Calculated properties

| Crystal | Symmetry | System | Method | γ_surf [J m-2] |
|---|---|---|---|---|
| Be5CdSe6 | P21 | (10-2) surface | r²SCAN | 0.40 |
| Sc5As3Te2 | R-3m | (01-12) surface | r²SCAN | 0.88 |